DFT results

Q: What does SevenNet-l3i5 (machine-learned potential) give for a (112̄0)-oriented trigonal BaScIrO₆ surface [P312, #149] (8.0 Å thin film)?
A: The surface energy is 0.65 J/m2.

Q: What does r2SCAN give for a (001)-oriented orthorhombic Nb₂Pt₃ surface [Immm, #71] (7.1 Å thin film)?
A: The density of states within about 0.2 eV of the Fermi level is 1.438 states/eV per atom.